First-principles data

1. Ga2NbO5 (Pna21): r2SCAN magnetic moment 0.0 Bohr magnetons per atom
2. SrCoMnN₂ (Cmcm): r2SCAN magnetic moment 0.0 Bohr magnetons per atom
3. In₂GeTe₄ (I4): r2SCAN+rVV10 magnetic moment 0.0 Bohr magnetons per atom
4. manganese gallium nitride (Pm-3m): r2SCAN magnetic moment 0.7 Bohr magnetons per atom
5. Fe₂TaSi (Fm-3m): r2SCAN+rVV10 magnetic moment 0.0 Bohr magnetons per atom
6. stannite Cu2CdSnSe4 (I-42m): r2SCAN magnetic moment 0.0 Bohr magnetons per atom
7. Au₂GeMoO₆ (P-1): r2SCAN+rVV10 magnetic moment 0.0 Bohr magnetons per atom
8. CsFeSiO₄ (Pmc2₁): r2SCAN magnetic moment 0.0 Bohr magnetons per atom
9. BeZnGe₂As₄ (I-42m): r2SCAN magnetic moment 0.0 Bohr magnetons per atom
10. Mn₃CrO₆ (Ia-3): r2SCAN magnetic moment 0.0 Bohr magnetons per atom
11. Li₂Sc₃Cr₃O₆(CO₃)₄ (P-1): r2SCAN (remark: the magnetic order is undecided) magnetic moment 0.0 Bohr magnetons per atom
12. CuNi₄Se₅ (Pmma): r2SCAN+rVV10 magnetic moment 0.0 Bohr magnetons per atom
13. La2WO5 (P4/m): r2SCAN magnetic moment 0.0 Bohr magnetons per atom
14. Li₄MnTe₃ (P-3m1): HSE06+D3 magnetic moment 0.0 Bohr magnetons per atom
15. Fe₆Al₂C (Fm-3m): PBEsol magnetic moment 1.1 Bohr magnetons per atom
16. LiTiSCl₃ (P-31m): rev-vdW-DF2 magnetic moment 0.0 Bohr magnetons per atom